DFT results

Crystal & Symmetry & Method & Remark & Result \\
\hline
rhombohedral SrNiCuSi & R3m & DFT (PBEsol) & without LO-TO splitting & highest Γ-point phonon frequency 355 1/cm \\
tetragonal Ba2Ca2SbTe2Cl & I4/mmm & r²SCAN+D4 & doubtful: it includes the strain energy of another functional's geometry & formation enthalpy -1.87 eV/atom \\